Simulation summary

Task: estimate the BEEF-vdW result for TaNbNi8Al2 (P-4m2, tetragonal) (remark: doubtful: it includes the strain energy of another functional's geometry).
Answer: ΔE_mix vs. F-43m NbNi4Al and F-43m TaNi4Al -0.458 meV/atom